{"compound": "C10H16N10S2Zn", "space_group": "C2/c", "method": "r2SCAN+rVV10", "average net Bader charge per Zn atom [e]": 1.31, "average net Bader charge per C atom [e]": 0.53, "average net Bader charge per N atom [e]": -0.97, "average net Bader charge per H atom [e]": 0.17, "average net Bader charge per S atom [e]": 0.22}
{"compound": "ScMg₃Pd₂", "space_group": "Fd-3m, cubic", "method": "r²SCAN", "average net Bader charge per Sc atom [e]": 1.52, "average net Bader charge per Mg atom [e]": 1.39, "average net Bader charge per Pd atom [e]": -2.85}
{"compound": "Mn₂Rh₃Ir₃", "space_group": "Pmmm, orthorhombic", "method": "r²SCAN", "average net Bader charge per Mn atom [e]": 0.98, "average net Bader charge per Rh atom [e]": -0.19, "average net Bader charge per Ir atom [e]": -0.46}
{"compound": "Ag₅Au₄Sn", "space_group": "P-1, triclinic", "method": "r²SCAN", "average net Bader charge per Ag atom [e]": 0.14, "average net Bader charge per Au atom [e]": -0.34, "average net Bader charge per Sn atom [e]": 0.64}
{"compound": "ordered Cr₂In₀.₅Al₀.₅C", "space_group": "P-6m2, hexagonal", "method": "r²SCAN", "average net Bader charge per Cr atom [e]": 0.90, "average net Bader charge per In atom [e]": -0.39, "average net Bader charge per Al atom [e]": 0.01, "average net Bader charge per C atom [e]": -1.61}
{"compound": "Mg₄Ag₃", "space_group": "R-3, rhombohedral", "method": "r²SCAN", "average net Bader charge per Mg atom [e]": 1.48, "average net Bader charge per Ag atom [e]": -1.97}
{"compound": "Y₈Ge₃AsS₄", "space_group": "R-3m, rhombohedral", "method": "r²SCAN", "average net Bader charge per Y atom [e]": 1.78, "average net Bader charge per Ge atom [e]": -2.06, "average net Bader charge per As atom [e]": -1.89, "average net Bader charge per S atom [e]": -1.55}
{"compound": "Cs₂Te₃", "space_group": "Cmc2₁, orthorhombic", "method": "r2SCAN+rVV10", "average net Bader charge per Cs atom [e]": 0.76, "average net Bader charge per Te atom [e]": -0.50}